r2SCAN shifted to the HSE06 gap gives monoclinic IrO6PdSr2 (C2/m) a long-wavelength refractive index of 2.76, an electronic dielectric constant of 7.61, a real part of the complex refractive index at 589 nm of 3.38, a birefringence in the long-wavelength limit of 0.423, a birefringence at 589 nm of 1.656 and a direct absorption onset at α = 1 μm⁻¹ of 1.79 eV. r2SCAN+rVV10 shifted to the HSE06 gap gives rhombohedral K3Se8Sm3Th (R-3m) a long-wavelength refractive index of 2.29, an electronic dielectric constant of 5.25, a real part of the complex refractive index at 589 nm of 2.45, a birefringence in the long-wavelength limit of 0.174, a birefringence at 589 nm of 0.240 and a direct absorption onset at α = 1 μm⁻¹ of 3.16 eV. r2SCAN shifted to the HSE06 gap gives triclinic BaHf15O31 (P1) a long-wavelength refractive index of 2.09, an electronic dielectric constant of 4.38, a real part of the complex refractive index at 589 nm of 2.13, a birefringence in the long-wavelength limit of 0.042, a birefringence at 589 nm of 0.045 and a V-number of 46. r2SCAN+U+rVV10 shifted to the HSE06 gap predicts that triclinic Br3FeRb (P-1) has a long-wavelength refractive index of 1.78, an electronic dielectric constant of 3.18, a real part of the complex refractive index at 589 nm of 1.82, a birefringence in the long-wavelength limit of 0.048, a birefringence at 589 nm of 0.056 and a V-number of 28. r2SCAN shifted to the HSE06 gap gives monoclinic AgPS2 (C2/c) a long-wavelength refractive index of 2.57, an electronic dielectric constant of 6.59, a real part of the complex refractive index at 589 nm of 2.79, a birefringence in the long-wavelength limit of 0.227, a birefringence at 589 nm of 0.244 and a direct absorption onset at α = 1 μm⁻¹ of 2.60 eV. r2SCAN shifted to the HSE06 gap + spin-orbit coupling gives cubic zinc aluminum telluride (ZnAl2Te4) (Fd-3m) a long-wavelength refractive index of 3.09, an electronic dielectric constant of 9.57, a real part of the complex refractive index at 589 nm of 3.47, a direct absorption onset at α = 1 μm⁻¹ of 1.43 eV, a calculated E_onset − Eg of 0.48 eV and a direct absorption onset at α = 10 μm⁻¹ of 2.70 eV. r2SCAN+rVV10 shifted to the HSE06 gap predicts that orthorhombic BaSe4SnSr (Ama2) has a long-wavelength refractive index of 2.37, an electronic dielectric constant of 5.61, a real part of the complex refractive index at 589 nm of 2.55, a birefringence in the long-wavelength limit of 0.080, a birefringence at 589 nm of 0.099 and a V-number of 8.6. r2SCAN+rVV10 shifted to the HSE06 gap predicts that monoclinic AgNa2PaSe4 (P2/m) has a long-wavelength refractive index of 2.66, an electronic dielectric constant of 7.10, a real part of the complex refractive index at 589 nm of 2.98, a birefringence in the long-wavelength limit of 0.433, a birefringence at 589 nm of 1.415 and a direct absorption onset at α = 1 μm⁻¹ of 1.60 eV. r2SCAN shifted to the HSE06 gap predicts that trigonal AgO6SbTe (P-31c) has a long-wavelength refractive index of 1.95, an electronic dielectric constant of 3.81, a real part of the complex refractive index at 589 nm of 2.03, a birefringence in the long-wavelength limit of 0.052, a birefringence at 589 nm of 0.059 and a direct absorption onset at α = 1 μm⁻¹ of 2.53 eV. r2SCAN+rVV10 shifted to the HSE06 gap predicts that orthorhombic LuCmTe3 (Cmcm) has a long-wavelength refractive index of 3.18, an electronic dielectric constant of 10.1, a real part of the complex refractive index at 589 nm of 3.61, a birefringence in the long-wavelength limit of 0.134, a birefringence at 589 nm of 0.099 and a direct absorption onset at α = 1 μm⁻¹ of 1.37 eV. r2SCAN+U shifted to the HSE06 gap predicts that SrCoO3 (C2221) has a long-wavelength refractive index of 2.67, an electronic dielectric constant of 7.13, a real part of the complex refractive index at 589 nm of 3.19, a birefringence in the long-wavelength limit of 0.256, a birefringence at 589 nm of 0.387 and a direct absorption onset at α = 1 μm⁻¹ of 2.32 eV. r2SCAN+rVV10 shifted to the HSE06 gap predicts that monoclinic C12H10N4O2 (C2/c) has a long-wavelength refractive index of 1.78, an electronic dielectric constant of 3.18, a real part of the complex refractive index at 589 nm of 1.82, a birefringence in the long-wavelength limit of 0.318, a birefringence at 589 nm of 0.353 and a V-number of 26. r2SCAN shifted to the HSE06 gap predicts that cubic AlCoLiNb (F-43m) has a long-wavelength refractive index of 4.80, an electronic dielectric constant of 23.1, a real part of the complex refractive index at 589 nm of 7.35, a direct absorption onset at α = 1 μm⁻¹ of 1.58 eV, a calculated E_onset − Eg of 0.62 eV and a direct absorption onset at α = 10 μm⁻¹ of 1.78 eV. r2SCAN shifted to the HSE06 gap gives orthorhombic Ag2F7Hg2K (Imm2) a long-wavelength refractive index of 1.73, an electronic dielectric constant of 2.98, a real part of the complex refractive index at 589 nm of 1.81, a birefringence in the long-wavelength limit of 0.038, a birefringence at 589 nm of 0.018 and a direct absorption onset at α = 1 μm⁻¹ of 2.53 eV. r2SCAN+rVV10 shifted to the HSE06 gap predicts that β-thorium chloride has a long-wavelength refractive index of 1.90, an electronic dielectric constant of 3.62, a real part of the complex refractive index at 589 nm of 1.94, a birefringence in the long-wavelength limit of 0.031, a birefringence at 589 nm of 0.033 and a V-number of 35. r2SCAN+rVV10 shifted to the HSE06 gap predicts that triclinic PtC8H12S4 (P-1) has a long-wavelength refractive index of 2.79, an electronic dielectric constant of 7.80, a birefringence in the long-wavelength limit of 2.053, a birefringence at 589 nm of 2.190, a direct absorption onset at α = 1 μm⁻¹ of 0.67 eV and a calculated E_onset − Eg of 0.00 eV. r2SCAN shifted to the HSE06 gap gives trigonal NaO4RbS (P31c) a long-wavelength refractive index of 1.48, an electronic dielectric constant of 2.19, a real part of the complex refractive index at 589 nm of 1.49, a birefringence in the long-wavelength limit of 0.001, a birefringence at 589 nm of 0.001 and a V-number of 81. r2SCAN shifted to the HSE06 gap predicts that monoclinic CmPO4 (P21/c) has a long-wavelength refractive index of 1.79, an electronic dielectric constant of 3.21, a real part of the complex refractive index at 589 nm of 1.81, a birefringence in the long-wavelength limit of 0.039, a birefringence at 589 nm of 0.040 and a V-number of 78. r2SCAN+U shifted to the HSE06 gap gives monoclinic F11NaTiZr2 (C2/m) a long-wavelength refractive index of 1.58, an electronic dielectric constant of 2.51, a real part of the complex refractive index at 589 nm of 1.46, a birefringence in the long-wavelength limit of 0.139, a birefringence at 589 nm of 1.031 and a direct absorption onset at α = 1 μm⁻¹ of 1.78 eV. r2SCAN shifted to the HSE06 gap predicts that trigonal Ba2CdO2Se2Zn (P3m1) has a long-wavelength refractive index of 2.20, an electronic dielectric constant of 4.83, a real part of the complex refractive index at 589 nm of 2.32, a birefringence in the long-wavelength limit of 0.171, a birefringence at 589 nm of 0.238 and a direct absorption onset at α = 1 μm⁻¹ of 2.75 eV. r2SCAN shifted to the HSE06 gap gives tetragonal CdH5KRb2 (I4/mcm) a long-wavelength refractive index of 1.70, an electronic dielectric constant of 2.89, a real part of the complex refractive index at 589 nm of 1.75, a birefringence in the long-wavelength limit of 0.018, a birefringence at 589 nm of 0.022 and a V-number of 21. r2SCAN+rVV10 shifted to the HSE06 gap predicts that NaLiNbBr6 (P-31c) has a long-wavelength refractive index of 2.08, an electronic dielectric constant of 4.34, a real part of the complex refractive index at 589 nm of 1.99, a birefringence in the long-wavelength limit of 0.067, a birefringence at 589 nm of 0.175 and a direct absorption onset at α = 1 μm⁻¹ of 1.44 eV. r2SCAN+rVV10 shifted to the HSE06 gap gives K2LaPmTe4 (P2/m) a long-wavelength refractive index of 2.48, an electronic dielectric constant of 6.17, a real part of the complex refractive index at 589 nm of 2.81, a birefringence in the long-wavelength limit of 0.172, a birefringence at 589 nm of 0.314 and a direct absorption onset at α = 1 μm⁻¹ of 2.63 eV. r2SCAN+rVV10 shifted to the HSE06 gap predicts that monoclinic C18H13BrO2S (P21) has a long-wavelength refractive index of 2.05, an electronic dielectric constant of 4.19, a real part of the complex refractive index at 589 nm of 2.32, a birefringence in the long-wavelength limit of 0.797, a birefringence at 589 nm of 1.297 and a direct absorption onset at α = 1 μm⁻¹ of 2.75 eV.